Calculated properties

crystal & system & method & remark & net number of Cu atoms deposited per unit area per cycle at 400 °C [atoms/nm²] \\
\hline
thermal ALD of Cu on Cu(111) from Cu(dmap)2, then chd & doses: 10 Pa for 2 s then 100 Pa for 10 s, with 5 s purges, chd: 1,3-cyclohexadiene, dmap: 1-dimethylamino-2-propoxide & a mean-field microkinetic model on r²SCAN+rVV10//rev-vdW-DF2 (worse than guessing on published processes) & this model missed its lab check; deposition by the precursor itself is probably false at low temperatures; the precursor already loosens a ligand as it lands; the model has no sink for the precursor's carbon, so any that stays limits growth; unlimited, CVD-like growth from an endless supply of gas, with solid C favoured & 120000 \\